Calculated properties

[TASK on r2SCAN geometries] Al-doped Si3Ge (P-4m2, 1.04% of Si sites substituted, 3.8×10²⁰ cm⁻³), ordered alloy, periodic array of neutral dopants, site beside 2 Si and 2 Ge, at the undoped r2SCAN lattice, site symmetry mm2, no spin-orbit coupling (remark: not checked against measurements; another form is close in energy, and other methods may prefer it): depth of the Fermi level below the VBM (pristine host, same hole density, compensating jellium) = 0.209 eV
[LAK on r2SCAN geometries] Tl-doped SiGe (F-43m, 7.3×10²⁰ cm⁻³, 3.12% of Ge sites substituted), ordered alloy, periodic array of neutral dopants, at the undoped r2SCAN lattice, no spin-orbit coupling (remark: not checked against measurements): distance of the Fermi level below the top of the valence band when as many holes are added to the undoped host's rigid bands = 0.289 eV, Fermi-level DOS of the undoped crystal in the rigid-band approximation (RBA) at the same hole density p = 4.1e+21 per eV per cm³